DFT results

compound & space group & case & functional & result \\
\hline
alpha-gallium nitride & - & Al$_{\mathrm{Ga}}$–B$_{\mathrm{Ga}}$, charge +1, spin 1/2, about Cs symmetry, nucleus: Ga with 4 N at 1.93 to 2.05 Å, 5.23 Å from the atom with the most spin, mean of 2 alike & HSE06 & e²qQ/h for ⁶⁹Ga 24.9 MHz; asymmetry parameter η 0.03; Voronoi spin population of the atom 0.001 electrons; PAW-sphere p spin population of the atom 0.001 electrons; d-orbital spin population in the atom's PAW sphere 0.001 electrons \\
beta-gallium oxide & No. 12 & C$_{\mathrm{O}}$–Mg$_{\mathrm{Ga}}$, charge +2, spin 1/2, on the O site with 3 Ga at a mean 1.91 Å and the Ga site with 6 O at a mean 2.00 Å, about C1 symmetry, nucleus: Ga with 3 O at 1.81 to 1.86 Å and 1 C at 2.01 Å, 2.01 Å from the atom with the most spin & PBEsol on HSE06 geometries & e²qQ/h for ⁶⁹Ga -34.7 MHz; Voronoi spin population of the atom 0.023 electrons \\